We ran HSE06 on monoclinic Pd$_{2}$CrO$_{6}$ in C2/m, #12 (magnetic ordering: ferromagnetic) and found that its net moment is 0.22 μB/atom.

When triclinic K$_{2}$H$_{4}$CoTe$_{2}$O$_{10}$ in P$\bar{1}$, #2 is calculated with N12, the net moment is 0.05 μB/atom.